First-principles data

1. H solute at the CSL-matched Cu(111)‖Ti(0001) interface, 0.66 nm² of interface per solute atom, supercell with 4:3 surface cells, rotation angle 30°, in-plane strains in Ti of -0.6% and -0.6%: r²SCAN (remark: not checked against measurements; an idealized interface, with no sites tried inside the Ti; the conductor would break within itself first) energy to move a solute from an interstitial site in bulk Cu to the Cu fracture surface (negative if bound) -0.76 eV
2. reaction Ir(C2H4)(acac)* → Ir(acac)* + C2H4* on Ir(111), acac: acetylacetonate: rev-vdW-DF2 (remark: the barrier may be too low, as DFT didn't follow the whole path) Ir-C bond length in the transition state (breaking bond) 2.89 Å, absolute value of the transition-state imaginary frequency, frozen slab 86 1/cm, Bader charge on the adsorbate in the transition state (net) 0.02 e, ZPE difference between transition state and initial state -0.05 eV
3. low-density amorphous InGaZnO4 (5.24 g/cm³), H atom (neighbours Zn at 1.77 Å (which has 4 O), In at 2.38 Å (5 O); nearest O at 2.29 and 2.43 Å) with the most spin in its sphere at interstitial H (charge 0; as H on metal; nearest metals Zn at 1.8 Å, In at 2.4 Å, Zn at 2.6 Å, In at 2.7 Å and Zn at 2.8 Å): HSE06 on r²SCAN geometries (remark: a learned potential made the glass; the structure isn't a minimum in HSE06; this form is never the stable one in HSE06) isotropic hyperfine coupling a_iso(¹H) 897 MHz, smallest-magnitude principal value of the ¹H hyperfine tensor 892 MHz, principal ¹H hyperfine coupling constant of intermediate magnitude 895 MHz, principal ¹H hyperfine coupling constant of greatest magnitude 902 MHz
4. oxygen vacancy near the a-Al2O3/a-SiO2 interface, a-SiO2 side, 0.5 Å from interface 1, local coordination 1 Al + 1 Si: HISS (remark: one site in one model; shallow levels aren't counted) stable charge state at the a-Al2O3 VBM 2 e, equilibrium charge state at EF = EC in a-Al2O3 0.00 e
5. 4H-SiC [P63mc], interstitial H, in its lowest form at each charge: HSE (remark: not checked against measurements) E_f(strained) − E_f(unstrained) for q = -1 at EF = E_VBM, hydrostatic ΔV/V0 = -1.5% 57 meV, E_f(strained) − E_f(unstrained) for q = -1 at EF = E_VBM, hydrostatic ΔV/V0 = +1.5% -57 meV, ΔE_form (-2% biaxial strain, (001) plane, q = -1, EF at VBM) 33 meV, ΔE_form (+2% biaxial strain, (001) plane, q = -1, EF at VBM) -234 meV, formation enthalpy change of the defect in charge state -1 with uniaxial loading along [100] to -1% strain, preferred orientation, Fermi energy at the valence-band edge -45 meV, formation enthalpy change of the defect in charge state -1 with uniaxial loading along [100] to +1% strain, preferred orientation, Fermi energy at the valence-band edge -62 meV
6. bare TiN(100), reaction MoCl5 → MoCl5* (between the inhibitors) at a full inhibitor layer of 1-hexyne (bound by BuCCH → C6H9* + ½ H2; 5.6 per nm²), 1.78 nm² cell, gas at 10 Pa: transition-state theory on optB88-vdW//r²SCAN+rVV10 (remark: not checked against measurements; from a constrained structure, not a true saddle; the adsorbed precursor is ionized, so this holds only at about one per cell; the inhibitors move aside, over an unknown barrier; the top may be a constrained point on the way into the layer; with estimated vibrations) log10 of the rate constant from the adsorbed state in s⁻¹ at 400 °C 3.5
7. bare W(110), reaction MoCp2H2 → C10H11Mo* + H* (by C-H scission; MoCp2H2 = bis(cyclopentadienyl)dihydridomolybdenum) at a full inhibitor layer of acetic acid (bound by AcOH → C2H3O2* + ½ H2; 7.4 per nm²), less one molecule per cell,, 1.48 nm² cell: optB88-vdW//r²SCAN+rVV10 (remark: not checked against measurements; a higher saddle may lie on the way) apparent barrier (transition state vs. separated reactants) 2.94 eV, activation barrier from the adsorbed state 3.50 eV
8. the gas-phase dissociative ionization e⁻ + Ni(CO)3(NH3) → Ni(CO)2(NH3)⁺ + CO + 2 e⁻: B2GP-PLYP-D3(BJ)//ωB97X-D3(BJ) (remark: not checked against measurements; the double hybrid and the other functionals disagree) 0 K thermochemical limit for the reaction 9.80 eV
9. unsupported (011) nanosheet comprising 8 cationic layers of orthorhombic Pca21-ZrO2, c-axis polarization, 3 NH3 added to each side of the slab, in-plane cell area 38 Å²: r²SCAN+rVV10 (remark: not checked against measurements; it may have no barrier to the lower form; only metastable) mean bond distance to the cations for 2-coordinate NH2 on the positively polarised face 2.32 Å, mean net charge from Bader analysis of NH2 with 2 cation neighbours on the polarisation's positive face -0.64 e, mean Bader charge of NH3 bound to no cations (at the polarization's positive face) 0.01 e, average bond length of NH3 coordinated to 1 cation on the positively polarized surface 2.39 Å, average net Bader charge of 1-fold cation-coordinated NH3 at the positive polar surface 0.05 e, average metal–oxygen bond distance for O bonded to 3 cations at the positively poled surface 2.12 Å
10. InF3 surface with (01-12) orientation, ligand transfer F* + HCl → Cl* + HF, which hands Cl to a top In atom (originally bonded to 6 F), in-plane supercell area: 1.17 nm2: HSE06-D3(BJ)//r²SCAN+rVV10 (remark: r2SCAN+rVV10 missed its lab check on barriers) activation energy from the adsorbed state 0.05 eV, energy of the transition state relative to the isolated reactants -0.24 eV, reverse activation energy from the adsorbed products 0.81 eV, overall activation energy with desorption included, taken as the largest climb from any state to a later one 0.61 eV
11. the 180° domain wall on (11-20) in wurtzite AgI, the armchair inversion boundary, at +3% biaxial strain across the polar axis: r²SCAN+rVV10 (remark: this method missed its lab check) dilation across the domain wall -10 pm
12. Al [Fm-3m], in shear on (001) along [110], other stresses relaxed: r²SCAN (remark: past the first instability in r2SCAN) smallest aluminum–aluminum separation at maximum stress between atoms that were neighbours at zero strain 2.71 Å, longest Al–Al bond length at peak stress (bonds as defined in the unstrained crystal) 3.14 Å
13. Mo (110), bare, reaction MoO2Cl2 → MoOCl2* + O* at a full inhibitor layer of pivalic acid (bound by tBuCOOH → C5H9O* + O* + ½ H2; 2.6 per nm²), 1.54 nm² periodic slab model: rev-vdW-DF2//r²SCAN+rVV10 (remark: not checked against measurements; the inhibitors move aside, over an unknown barrier) reaction energy with the products still adsorbed, referenced to the separated reactants -2.11 eV
14. reaction chain-C6* → 2 CCC* on Al/Sc-terminated Al3Sc(111), chain-C6: a chain of bare carbon atoms: rev-vdW-DF2 C–C distance at the transition state (breaking bond) 2.06 Å, absolute value of the transition-state imaginary frequency, frozen slab 406 1/cm, Bader charge on the adsorbate in the transition state (net) -5.04 e, ZPE difference between transition state and initial state -0.07 eV
15. m-HfO2, Li replacing Hf, spin-polarized, total moment 2 μB at charge state +1 and 1 μB at charge state 0: r²SCAN (remark: the same atoms are lower as another defect; one charge would lose its carrier to a band; such energies were too low in their lab check) photon energy of vertical emission on electron capture at charge +1, if radiative 3.60 eV
16. gas-phase reaction InH2Ph → InH + C6H6: PBE0-D3(BJ) absolute value of the TS imaginary frequency 1230 1/cm, breaking In-H bond length in the transition state 1.704 Å, breaking In-C bond length in the transition state 2.416 Å, RTS(C-H) for bond formation 1.773 Å
17. Ru(0001) with no preadsorbed species, band of the antisymmetric B-Cl stretch of Cl bonded to B and Ru (mixed with the Ru-B stretch of B bonded to two Cl and three Ru; one mode per cell) at the reacting site after the step BCl3 → BCl2* + Cl*, slab model with a cell area of 1.0 nm²: rev-vdW-DF2 (remark: such values missed their lab check in r2SCAN+rVV10; the product may have lower forms) harm. freq. 592 1/cm
18. hydroxylated MgO(111), with 13.1 bridging OH per nm², Cl atom (bonded to Si; one of 2 alike) of intact adsorbed SiCl4, coverage 1.09 per nm²: HSE06 ΔSCF on r²SCAN+rVV10 geometries (remark: its lab check passed, but had no case like this; a bond of the surface opens) Cl 2p3/2 binding energy (referenced to the vacuum level of the adsorbate-free surface, calibrated to one measured line) 202.24 eV
19. GaN, Re replacing Ga, most stable configuration of each charge state: r²SCAN (remark: not checked against measurements) relaxation volume at charge +2, Fermi level at the top of the valence band 6.1 Å^3, relaxation volume for q = +2, EF at the CBM 17.5 Å^3, dE_f/dε_∥ ((001) biaxial strain, tension positive, charge state +2, EF = E_VBM) -194 meV/%, dE_f/dε (uniaxial stress ∥ [100], tensile ε > 0, q = +2, EF = E_VBM) -66 meV/%
20. aqueous conversion of [Fe(NO3)(OH)(H2O)4]⁺ (octahedral, sextet, ligand bound by 1 O) to [Fe(NO3)(OH)(H2O)4]⁺ (pentagonal bipyramidal, sextet, ligand bound by 2 O), ligand, in any protonation state: nitrate: PBE0-D3(BJ)/SMD//B3LYP-D4 with no outer waters (remark: not checked against measurements; a structure keeps a stray imaginary mode) standard Gibbs energy change (ΔG°, 25 °C) 2.9 kJ mol⁻¹
21. Si, B at an interstitial site, spin-polarized, total moment 1 μB at charge state 0 and 0 μB at charge state -1: DD-r²SCAN + one-dimensional multiphonon theory with HSE06 coupling (remark: one charge is never the lowest (negative U); from an extrapolated curve; other routes probably dominate; such values missed their lab check badly, and real capture can be far faster) hole capture cross-section σp at 300 K via direct multiphonon emission, defect charge q = -1 before capture 6.1e-19 cm²
22. β-Si3N4(0001) with Cl and NH coverages of 6.0 and 6.0 nm⁻², etch step (*N)2(*NH)SiCl + HCl(g) → (*N)2SiCl2···*NH2 (HCl adding across the Si-N back bond (to *NH)), lateral cell size: 1.50 nm²: HSE06-D3(BJ)//r²SCAN+rVV10 (remark: not checked against measurements) binding energy of the reactant to the surface (negative if bound) -0.19 eV, energy change on forming the product from the separated reactants 1.72 eV
23. trivalent silicon defect bonded to three oxygen atoms near the SiO2/Si(001) interface in model 4, 3.3 Å into a-SiO2 from interface 1 (EF = E_VBM of Si, μ set by H2 molecules): HSE (remark: one site in one model; not checked against measurements) defect formation energy from the H-passivated site, charge state 0 1.97 eV, defect formation energy from the H-passivated site, charge state -1 4.06 eV
24. interstitial H near the a-SiO2/a-InGaZnO4 interface (model 2), depth of 0.9 Å in amorphous SiO2 from interface 2, 1 O neighbor(s) in charge state +1, 1 Zn neighbor(s) in charge state -1: r²SCAN (remark: one site in one model; one charge is only metastable; its depth differs with its charge; the same calculation in HSE06 missed its lab check) (+1/0) charge transition level above the VBM of amorphous InGaZnO4 4.07 eV, (+1/-1) charge transition level above the VBM of amorphous InGaZnO4 2.43 eV
25. Pt [#225], freestanding (111) thin film (t = 4.07 nm), 18 ML thick: r²SCAN on rescaled PBEsol geometries electronic density of states at the Fermi energy, N(EF) 2.01 states/(eV atom)
26. pristine W(110) compared with an amorphous Si3N4 surface carrying 4.3 NH2 and 4.3 NH groups per nm², initial uptake of MoCl5 after the inhibitor p-toluidine (100 Pa; a full layer wherever it stays), precursor pressure of 10 Pa: transition-state theory on r²SCAN+rVV10 (no better than guessing on published processes) (remark: this method missed its lab check on sticking probabilities; first steps on ideal surfaces, not a film's selectivity; one patch of a glass that a learned potential made; the slab has a lower form; this approach missed its lab check on selectivity; uptake on Si3N4 may be too high; uptake on W(110) may be too high) lg of the substrate-to-substrate uptake rate ratio, W(110) divided by Si3N4, T = 250 °C 0.0, lg of the substrate-to-substrate uptake rate ratio, W(110) divided by Si3N4, T = 400 °C 0.1, lg of the substrate-to-substrate uptake rate ratio, W(110) divided by Si3N4, T = 550 °C 0.5
27. HF2⁻-mediated Si–N bond breaking in the Si(NH2)3-NHSi(OH)3 cluster model of silicon nitride in water, with 3 extra explicit water molecules and 1 M etchant, via an associative route: ωB97M-V/SMD//B3LYP-D4 (remark: this method missed its lab check) Gibbs energy ΔG at 25 °C of the third intermediate (an adduct) referenced to infinitely separated reactants -5.2 kJ mol⁻¹, ΔG_TS4 relative to the sum of the isolated reactants (Si-N scission, T = 25 °C) -2.2 kJ mol⁻¹, Gibbs free energy of the product complex relative to the separated reactants at 25 °C -58.0 kJ mol⁻¹
28. reaction Al(CH3CH(CH3)O)(CH3)2* → Al(CH3CH(CH3)O)(CH3)* + CH3* on Al-terminated Al3Ti(110): optB88-vdW//rev-vdW-DF2 (remark: the same calculation in rev-vdW-DF2 missed its lab check; no saddle, as the path falls straight to the products; a reactant or product has no intact minimum) Ea,app along the proposed path (gas-phase reactant as reference) -1.90 eV
29. amorphous indium gallium oxide with an atomic In:Ga ratio of 1:2, Ga atom (neighbours O at 1.85, 1.86 and 1.89 Å; nearest metal Ga at 2.99 Å; 1.91 Å from the defect) with the most spin in its sphere at an O vacancy (charge +1; the missing O was bonded to 3 Ga; nearest metals Ga at 1.9 Å, Ga at 2.0 Å, Ga at 2.5 Å, In at 3.2 Å and Ga at 3.3 Å): LAK on r²SCAN geometries (remark: a learned potential made the glass; it may ionize in a larger cell; this form is never the stable one in HSE06) s-like net spin within the atom's PAW radius 0.144 electrons, p-electron spin moment of the atom within its PAW sphere 0.107 electrons, d contribution to the atomic spin moment inside the PAW sphere 0.000 electrons
30. the gas-phase dissociative electron attachment e⁻ + SiCpMe → SiMe + Cp⁻: r²SCAN-D4//ωB97X-D3(BJ) (remark: not checked against measurements) 0 K thermochemical limit for the reaction 1.23 eV
31. gaseous ScI2: PBE0-D3(BJ) magnitude of the dipole moment 2.24 D, energy of the highest-lying occupied molecular orbital -5.70 eV, theoretical HOMO–LUMO gap 2.96 eV, ZPE correction to the electronic energy 3.0 kJ mol⁻¹, S°_298 336 J/(mol K), harmonic wavenumber of the strongest infrared band 328 1/cm
32. amorphous In-Ga-Zn oxide (In:Ga:Zn = 5:1:6), Zn atom (neighbours O at 1.87, 1.88 and 1.92 Å; nearest metal Zn at 3.03 Å; 2.02 Å from the defect) at an O vacancy (charge +1; the missing O was bonded to 1 In, 1 Ga and 2 Zn; nearest metals Ga at 1.7 Å, Zn at 1.8 Å, Zn at 2.0 Å, In at 2.6 Å and Zn at 3.3 Å): LAK on r²SCAN geometries (remark: not checked against measurements; a learned potential made the glass; the isotropic part lacks core polarization; this form is never the stable one in HSE06) zinc-67 isotropic hyperfine constant 2.5 MHz, ⁶⁷Zn hyperfine coupling Axx (smallest-magnitude principal value) -0.9 MHz, principal ⁶⁷Zn hyperfine coupling constant of intermediate magnitude -2.2 MHz, zinc-67 principal hyperfine parameter A of largest magnitude 10.6 MHz